{"formula": "interstitial C at the asymmetric 35.4° grain boundary (1 -4 1)/(-11 -4 5) (Σ27) in fcc Ir", "case": "site ranked 3 of 148 from the most stable by a learned potential, 1.06 solute atoms per nm²", "xc": "r2SCAN", "remark": "the solute changed the boundary's structure", "shortest C-Ir distance [Å]": 1.91, "Bader charge of the C solute [e]": -0.47, "Voronoi volume of the C solute [Å³]": 12.4}